First-principles data

Task: estimate the r2SCAN result for neutral vanadium on the silicon site (next to 2 Hf, 2 Si and 4 Ti) in HfTi2VSi8 (No. 1) (36-atom host supercell).
Answer: electronic density of states near the Fermi level (within about 0.4 eV) 0.381 states/eV per atom

Q: What does HSE06 give for Ni4Co2AuIn3 (Pm)?
A: The calculated bandgap energy is 0.00 eV.

Task: estimate the LDA+SOC result for Nb2W5C2N5 (No. 187).
Answer: electronic density of states near the Fermi level (within about 0.4 eV) 0.337 states/eV per atom

Q: What does PBEsol give for Zr2GaN (No. 194)?
A: The electronic density of states near the Fermi level (within about 0.4 eV) is 0.355 states/eV per atom.

Task: estimate the PBEsol result for VZn3Pt5 (No. 44).
Answer: heat of formation -0.40 eV per atom

Q: What does r2SCAN give for a (110) slab of BaGa2Al4 (slab thickness of about 9 Å, indexed in the ordered cell, Ga atoms nearest the surface replaced with Ge) (remark: doubtful)?
A: The electronic density of states near the Fermi level (within about 0.2 eV) is 0.241 states/eV per atom.

Task: estimate the r2SCAN result for CuGaSnSiO6 (No. 146).
Answer: mixing enthalpy with respect to R3 CuGaSn2O6 and R3 CuGaSi2O6 -1.078 meV per atom

Q: What does WC give for the (110) surface of InSn2Te4 (No. 122) (7.4 Å slab)?
A: The electronic density of states near the Fermi level (within about 0.2 eV) is 0.392 states/eV per atom.

Q: What does PBEsol give for the point defect Cd(Ta) in monoclinic lanthanum tantalate (substitution level 1/4)?
A: The total magnetization of the cell is 1 μ_B and the largest single-site spin moment (m_max) is 0.381 μ_B.

Task: estimate the HSE06 result for the point defect I(C)^{0} in Ba2CN2I2 (No. 12) (28-atom host supercell).
Answer: calculated maximum gap around the Fermi energy 1.665 eV, calculated highest occupied to lowest unoccupied eigenvalue gap 1.640 eV, total magnetization of the cell 1 μ_B and largest single-site spin moment (m_max) 0.327 μ_B

Task: estimate the MACE-MPA-0 (machine-learned potential) result for neutral vanadium on the tellurium site (site 1 of 4) in Mo3VTe8 (No. 187) (36-atom simulation cell, with respect to the elemental phases) (remark: doubtful: it includes the strain energy of another functional's geometry).
Answer: E_form 2.44 eV

Q: What does MVS give for a neutral Se interstitial in TaW3Se5Te3 (P3m1) (48-atom cell) (remark: doubtful: the cells may differ in a second way, such as a distortion that only some of them made, so their differences needn't come from the stated change)?
A: The electronic density of states near the Fermi level (within about 0.4 eV) is 0.320 states/eV per atom.

Task: estimate the PBEsol result for the point defect Zr(Y) (site 2 of 2) in La3Y2ScO9 (No. 8) (substitution level 1/4).
Answer: total magnetization of the cell 1 μ_B and largest single-site spin moment (m_max) 0.052 μ_B

Q: What does LDA give for the (010) surface of Ba3NF3 (No. 11) (6.0 Å slab) (remark: doubtful: it includes the strain energy of another functional's geometry)?
A: The surface energy σ is 0.80 J/m^2.

Q: What does LMBJ give for Ru substituting for Si in beta-Sr2SiO4 (P21/c) (1 in 4)?
A: The calculated highest occupied to lowest unoccupied eigenvalue gap is 2.043 eV.

Task: estimate the HSE06 result for the (10-10) surface of CaAg2Ga (No. 166) (5.2 Å slab) (remark: doubtful).
Answer: electronic density of states near the Fermi level (within about 0.2 eV) 0.382 states/eV per atom

Q: What does PBEsol give for BaSrMgAs2 (Cmc21)?
A: The average volume per atom is 29.6 Å3/atom.

Task: estimate the r²SCAN+D3(BJ) result for the (100) surface of In2AlAs3 (No. 5) (18.9 Å slab).
Answer: E_vac − E_CBM 4.04 eV

Q: What does HSE06 give for the point defect Pb(Ga) in TaPt9Ga2 (No. 123) (substitution level 1/8) (remark: doubtful: it includes the strain energy of another functional's geometry)?
A: The substitutional energy is 1.53 eV.

Q: What does HSE12 give for the (10-10) surface of RuCoCu (No. 164) (8.9 Å slab)?
A: The electronic density of states near the Fermi level (within about 0.2 eV) is 0.315 states/eV per atom, the DOS spin polarization near EF is -13.87 % and the largest single-site spin moment (m_max) is 2.357 μ_B.

Task: estimate the HSE06 result for the point defect Lu(Hf) in Ba3Hf2O7 (No. 139) (substitution level 1/4).
Answer: calculated maximum gap around the Fermi energy 4.486 eV, calculated highest occupied to lowest unoccupied eigenvalue gap 0.299 eV and largest single-site spin moment (m_max) 0.437 μ_B

Task: estimate the r²SCAN+rVV10 result for the point defect Co(Pt) (12-fold site) in Ti5Pt3 (No. 115) (substitution level 1/12).
Answer: electronic density of states near the Fermi level (within about 0.4 eV) 0.767 states/eV per atom

Task: estimate the r²SCAN-L result for TiTaSe4 (No. 12).
Answer: electronic density of states near the Fermi level (within about 0.4 eV) 0.401 states/eV per atom

Task: estimate the HSE06 result for the (110) surface of CsCl2 (No. 139) (10.0 Å slab).
Answer: calculated bandgap energy 4.02 eV

Q: What does r2SCAN give for the point defect Pt(Zn)^{0} (5-fold site) in Y3Pt2Zn9 (No. 12) (28-atom host supercell)?
A: The average outward breathing displacement of the defect's nearest neighbours is 0.052 Å and the largest host-atom relaxation distance is 0.277 Å.

Task: estimate the r2SCAN result for Nb3VO8 (Pm).
Answer: average volume per atom 12.5 Å3/atom

Q: What does HSE06 give for a neutral O interstitial in Sc2Ir2O7 (Fd-3m) (44-atom cell, from the pure elements) (remark: doubtful: it includes the strain energy of another functional's geometry)?
A: The E_form is 0.99 eV.

Task: estimate the OFR2 result for the point defect Y(i)^{0} in Y3Au2Ga (No. 123) (24-atom host supercell).
Answer: electronic density of states near the Fermi level (within about 0.4 eV) 0.606 states/eV per atom

Q: What does optB86b-vdW give for the point defect W(Ta) (8-fold site) in Ta4Al3 (No. 191) (substitution level 1/16) (remark: doubtful: it includes the strain energy of another functional's geometry)?
A: The substitutional energy is 0.40 eV.

Q: What does r2SCAN give for a neutral Zn-on-Y antisite in Mg3Y3IrZn2 (P31m) (27-atom cell)?
A: The electronic density of states near the Fermi level (within about 0.4 eV) is 0.775 states/eV per atom.

Task: estimate the rVV10 result for a neutral Bi-on-Te antisite (next to 3 Bi) in BiInTe3 (P-1) (30-atom cell, from the pure elements) (remark: doubtful).
Answer: E_form 0.73 eV

Q: What does PBEsol give for a (100) slab of RuIn3 (≈7 Å thick, In → Cd substitution at the outermost In sites)?
A: The average nearest-neighbor distance is 2.689 Å, the out-of-plane distance between the outermost atoms is 6.041 Å and the distance from a substituent to the closest unsubstituted atom of the slab is 2.705 Å.